First-principles data

Q: What does HSE06 hybrid DFT give for K on B's site in zinc-blende BP (F-43m)?
A: The nearest-neighbour distance d_NN of K (neighbour: P), charge +1 is 2.38 Å, the K off-site displacement, q = +1 is 0.90 Å, the nearest-neighbour distance d_NN of K (neighbour: P), charge -1 is 2.42 Å, the K off-site displacement, q = -1 is 0.89 Å, the nearest-neighbour distance d_NN of K (neighbour: P), charge -2 is 2.48 Å and the K off-site displacement, q = -2 is 0.88 Å.